With DD-RSH-CAM, we obtain for a cobalt dopant on a lithium site in beta-Li3BN2 (crystallographic site 4e, x/a = 0.24, y/b = 0.21, z/c = 0.31) (remark: further charges may be stable) a transition level above valence band (+2/+1) of 0.13 eV, a transition level below conduction band (+2/+1) of 5.79 eV, a transition level above valence band (+1/0) of 4.61 eV, a transition level below conduction band (+1/0) of 1.31 eV, a transition level above valence band (0/-1) of 5.48 eV and a transition level below conduction band (0/-1) of 0.45 eV.
With r2SCAN with HSE06 band edges, we obtain for a tellurium dopant on a bismuth site in half-Heusler YPdBi (F-43m) a transition level above valence band (+1/0) of 0.28 eV and a transition level below conduction band (+1/0) of 0.02 eV.
Calculations on Cd on Sn's site in Ag2CdSnS4 (I-42m) with r2SCAN+rVV10 with HSE06 band edges yield a transition level above valence band (-1/-2) of 0.57 eV and a transition level below conduction band (-1/-2) of 0.74 eV.
Calculations on a copper interstitial defect next to indium at a substitutional site in c-Si with DFT-HSE06 (remark: at or just beyond a band edge in HSE06) yield a transition level above valence band (+1/0) of -0.07 eV and a transition level below conduction band (+1/0) of 1.21 eV.